According to LAK with a full core hole on r2SCAN geometries, an O atom (neighbours Ga at 1.93 Å (which has 4 O), Zn at 2.01 Å (5 O), Zn at 2.06 Å (4 O), In at 2.23 Å (6 O); 3.59 Å from the defect) at an O vacancy (charge +2; the missing O was bonded to 1 In and 3 Zn; nearest metals Zn at 2.0 Å, In at 2.2 Å, Zn at 2.4 Å, Zn at 2.7 Å and Zn at 3.3 Å) in amorphous InGaZnO4 (remark: such values missed their lab check; a learned potential made the glass; includes a lasting rearrangement of the glass) has a shift of the onset of the O K-edge absorption (relative to the same atom without the defect) of -0.04 eV and a shift of the centroid of the O K-edge absorption (relative to the same atom without the defect) of -0.05 eV.